First-principles data

Ti3Te5 (P-1, triclinic); r2SCAN+SOC; DOS within ~0.4 eV of EF 0.681 states/eV per atom
Ga2PdPt3Y2 (P3m1, trigonal), neutral Ga self-interstitial (Ga_{i}), 32-atom host supercell; OFR2; DOS within ~0.4 eV of EF 0.452 states/eV per atom
Al3Cu2 (P-3m1, trigonal), Ge-on-Al substitution (Ge_{Al}) (6-fold site), 1 in every 18 substituted; r2SCAN meta-GGA; DOS within ~0.4 eV of EF 0.246 states/eV per atom
Ag4TiSc (P4/mmm, tetragonal), Pt-on-Ag substitution (Pt_{Ag}) (next to 5 Ag, 4 Sc and 1 Ti), 1 in every 16 substituted; MS0; DOS within ~0.4 eV of EF 0.400 states/eV per atom; spin polarisation in the vicinity of the Fermi level 9.23 %; total magnetic moment per cell 3.365 μB; maximum site-projected spin moment 0.725 μB
Al9Cu4Ni2 (P-3m1, trigonal), Co-on-Ni substitution (Co_{Ni}), 1 in every 6 substituted; DFT (PBEsol); DOS within ~0.4 eV of EF 0.225 states/eV per atom
SnWTa2 (Ama2, orthorhombic); rSCAN; DOS within ~0.4 eV of EF 0.462 states/eV per atom
SnRu2U2 (P4/mbm, tetragonal); r2SCAN meta-GGA; DOS within ~0.4 eV of EF 1.829 states/eV per atom
LaIr3Pt2 (P6/mmm), neutral Ir-on-Pt antisite, 36-atom cell; r2SCAN meta-GGA; DOS within ~0.4 eV of EF 0.794 states/eV per atom